First-principles data

compound & space group & case & functional & remark & highest optical phonon frequency at Γ [1/cm] \\
\hline
Al2CO & R-3m & at 12 GPa & DFT (PBEsol) & without LO-TO splitting & 819 \\
ordered Ba0.5Sr0.25Ca0.25CO3 & Pm & - & DFT (PBEsol) & without LO-TO splitting & 1514 \\
RbReCl6 & R-3 & - & DFT (PBEsol) & without LO-TO splitting & 374 \\
Sc4Pd3PtBi4 & P-43m & - & r2SCAN meta-GGA & without LO-TO splitting & 221 \\